DFT results

With MACE-MPA-0+D3(BJ) (machine-learned potential), we obtain for F1 Se1 Zn1 [C2] (+1.6% biaxial strain in the (001) plane) a volume of 20.6 Å³/atom.
With SevenNet-0 (machine-learned potential), we obtain for Fe4Ir [I4/m] a shear modulus (Hill average) of 48.32 GPa, a Young's modulus (Hill average) of 132.2 GPa, an elastic constant C11 of 216.3 GPa, an elastic constant C12 of 109.3 GPa, an elastic constant C13 of 170.5 GPa and an elastic constant C33 of 218.3 GPa.
With PET-OMAD-S (machine-learned potential), we obtain for Cs2SrCdCl6 [Fm-3m] a lowest optical phonon at the zone centre (negative if imaginary) of -36.05 cm⁻¹.
With LDA, we obtain for C3 V2 W1 [Amm2] a density of states within about 0.2 eV of the Fermi level of 0.858 states/eV per atom and a largest spin moment on one atom of 0.000 μB.
Calculations on Mg3Sb2 [P-3m1] (+1.5% uniaxial strain along [0001]) with PBE0 yield a computed smallest direct gap of 2.391 eV.
Calculations on Al6 Ga4 Ta1 Zr1 [I-42m] with vdW-DF-cx (remark: doubtful: it includes the strain energy of another functional's geometry) yield an energy of mixing from TaGa2Al3 and ZrGa2Al3 in the P-4m2 structure of 5.529 meV/atom.
With MACE-MPA-0 (machine-learned potential), we obtain for As1 Cu2 P1 Pt2 S4 [Cm] (at 12 GPa) a volume of 16.0 Å³/atom.
Calculations on Ba2 La1 O6 Ru1 [R-3] (-1.5% biaxial strain in the (0001) plane) with r²SCAN (remark: not the ground state) yield a lowest optical phonon at the zone centre (negative if imaginary) of -50.43 cm⁻¹.
With r²SCAN, we obtain for Cd1 Mg1 S1 Se2 Sn1 [Cm] (remark: doubtful) an electron effective mass of 0.26 m_e.
With PBEsol, we obtain for Be1 Hg1 S2 [P-4m2] (-2.25% uniaxial strain along [001]) a volume of 19.0 Å³/atom.
With HSE06, we obtain for F6 Li1 Ta1 [Fm-3m] a computed band gap of 8.40 eV.
With r²SCAN, we obtain for Ag1 Zn2 Zr3 [P4/mmm] (-1.6% biaxial strain in the (001) plane) a lattice constant a of 3.232 Å, a lattice constant c of 10.81 Å, a density of 7.537 g/cm³, a mean distance to the nearest neighbour of 2.883 Å, a shortest distance from Ag to its first shell of neighbours of 2.997 Å and a longest distance from Ag to its first shell of neighbours of 3.650 Å.
Calculations on HfNb3CN3 [P3m1] with SevenNet-l3i5 (machine-learned potential) yield a formation energy of -1.12 eV/atom.
Calculations on Ta9Sn2Pb [C2/m] (-1.2% biaxial strain in the (100) plane) with HSE03+SOC yield a density of states within about 0.4 eV of the Fermi level of 0.634 states/eV per atom, an energy relative to the unstrained cell of 3.917 meV/atom and a mean in-plane stress, positive in tension of -2.558 GPa.
With PET-OMAD-S (machine-learned potential), we obtain for Ga1 Na1 Si1 [P4/nmm] a bulk modulus of 36 GPa.
With r²SCAN, we obtain for Si7 Sn1 [P3m1] a lattice constant a of 3.922 Å, a lattice constant c of 13.04 Å, a density of 3.014 g/cm³, a mean distance to the nearest neighbour of 2.386 Å, a shortest distance from Si to its first shell of neighbours of 2.350 Å and a longest distance from Si to its first shell of neighbours of 2.595 Å.
With PBEsol+D3, we obtain for Br2 Cl4 Cs2 Te1 [I4/mmm] an electron effective mass of 0.45 m_e.
With r²SCAN, we obtain for Al2 Br1 Cu1 Se3 [Cm] (remark: doubtful) a hole mass (harmonic mean over directions) of 1.030 m_e.
Calculations on As5 B4 Ga1 [Cm] with PET-MAD-S 1.6 (machine-learned potential) yield a formation energy of -0.08 eV/atom.
Calculations on Ga1 Mn2 W1 [Fm-3m] with OFR2 yield a formation energy of -0.09 eV/atom.
With HSE12, we obtain for MgScHf [P3m1] a lowest optical phonon at the zone centre (negative if imaginary) of 98.52 cm⁻¹.
With r²SCAN, we obtain for Ag1 Pd1 Ti4 Zr6 [I4/mmm] (remark: without LO-TO splitting) a highest zone-center phonon of 227 cm-1.
With HSE06+D3(BJ), we obtain for InAl3Se4 [P63mc] a lowest optical phonon at the zone centre (negative if imaginary) of 14.77 cm⁻¹.
With BEEF-vdW, we obtain for Ca4Cu3AuGa2 [Cm] (+1% biaxial strain in the (001) plane) a density of states within about 0.2 eV of the Fermi level of 0.480 states/eV per atom, an energy relative to the unstrained cell of 0.991 meV/atom and a mean in-plane stress, positive in tension of 0.833 GPa.